tetragonal Pt₃Al [P4/mbm], gold-for-aluminum substitution, 1/8 substitution by DFT (PBEsol) → energy of substitution 3.56 eV
cubic V₆RhPt [Pm3̄], cobalt-for-rhodium substitution, 1/4 substitution by TPSS (remark: doubtful: it includes the strain energy of another functional's geometry) → energy of substitution 0.59 eV
Nb2Ge [I4/mcm], Ti substituting for Nb, 1 in 16 by r²SCAN+SOC → energy of substitution -0.39 eV
PdV2Te6, Ir substituting for V in a sheet, 1 in 6 by MACE-MPA-0 (machine-learned potential) → energy of substitution 0.31 eV
haydeeite (MgH₆Cu₃O₆Cl₂), phosphorus-for-oxygen substitution, 1/18 substitution by DFT (PBEsol) (remark: doubtful) → energy of substitution 3.87 eV
rhombohedral Hf₂ZrC₂ [R3̄m], niobium-for-zirconium substitution, 1/7 substitution by DFT (r2SCAN) → energy of substitution 0.45 eV
orthorhombic RbK₂I₃ [Immm], strontium-for-potassium substitution, 1/10 substitution by hybrid DFT (HSE06) → energy of substitution 1.32 eV
cubic NbO [Pm3̄m], silicon-for-niobium substitution, 1/12 substitution by PET-OMat-S (machine-learned potential) → energy of substitution 2.25 eV
C15 LaRh2 [Fd-3m], Ni substituting for Rh, 1 in 16 by DFT (r2SCAN) → energy of substitution 0.45 eV
orthorhombic Ta₃GeN [Cmcm], bismuth-for-germanium substitution, 1/6 substitution by r²SCAN+SOC → energy of substitution 3.21 eV
orthorhombic Sr₅InGe₂ [Fmmm], lead-for-indium substitution, 1/4 substitution by PET-OMAD-S (machine-learned potential) → energy of substitution -0.80 eV
rhombohedral TiTa₂VC₃ [R3m], silicon-for-carbon substitution (next to 3 Ta and 3 V), 1/12 substitution by optPBE-vdW (remark: doubtful: it includes the strain energy of another functional's geometry) → energy of substitution 1.99 eV